DFT results

Task: estimate the DFT (r2SCAN) result for the (10-11) surface plane of Ir<sub>3</sub>Rh<sub>3</sub>Pt [R-3] (11.2 Å film).
Answer: work function 4.84 eV

Task: estimate the DFT (r2SCAN) result for the (100) surface of Zr8Cu [I4/mmm] (9.5 Å film).
Answer: work function 3.44 eV

Task: estimate the DFT (PBEsol) result for the (110) surface of Ba8Pt3Pd2 [C2/m] (15.3 Å film) (remark: doubtful: the differences between the cells may be largely numerical noise or rounding).
Answer: work function 2.28 eV

Q: What does DFT (PBEsol) give for a slab cut parallel to the (100) plane of TaVMo (about 8 Å thick (on the ordered crystal's own axes))?
A: The work function is 4.00 eV.